Formula; Space group; Theory; Mass per unit volume [g/cm^3]; Energy relative to competing phases [meV atom⁻¹]; Cohesive energy per atom [eV/atom]; Electronic DOS g(E_F) [per eV per atom]
Pb3S; P3, No. 143; r2SCAN+rVV10; 9.43; 40; 3.39; 0.28